interstitial O in amorphous InGaZnO4 (cooled at 3 K/ps), at a site where it rests at charge 0 as a peroxide ion, with O bonded to In at 2.19 Å, In at 2.22 Å, Zn at 2.26 Å, and O bonded to Ga at 2.10 Å, Zn at 2.11 Å
functional: r²SCAN
remark: a learned potential made the glass; not checked against measurements, and a related check on crystals missed; the RPA puts such levels lower in energy; one site in one model
transition level below conduction band (0/-2): 0.83 eV